When CaBe2As2 (#164) is calculated with r²SCAN, the formation energy from the elements is -0.8 eV/atom.

When CuAuO2 (#194) is calculated with r²SCAN, the crystallographic density Dx is 10.37 g/cm³, the crystal binding energy relative to isolated atoms is 3.74 eV/atom and the density of states at the Fermi level is 0.30 per eV per atom.

When La3Ni10H17 (P-31m) is calculated with r²SCAN, the formation energy from the elements is -0.3 eV/atom.

We ran r2SCAN+U fit to orders, Monte Carlo on CoFe3O6 (Cm) (transition: Curie) and found that its Curie point from a fit to magnetic orderings is 603 K.